DFT results

Compound & Symmetry & Theory & Formation enthalpy [eV atom⁻¹] \\
\hline
In1 S2 Ta1 & P2$_1$/m & r²SCAN+rVV10 & -0.92 \\